At the r2SCAN+D3(BJ)-ATM level, CaCd2GeSi (space group I4mm) shows an energy of formation of -0.2 eV per atom.

According to DFT (r2SCAN), Ca2YS3 (space group P-3m1) has an energy of formation of -2.4 eV per atom.

According to r2SCAN+D3(BJ), Bi3GaSe6 (space group R3m) has an energy of formation of -0.4 eV per atom.

At the DFT (PBEsol) level, TiNi2As2 (space group P-3m1) shows an energy of formation of -0.5 eV per atom.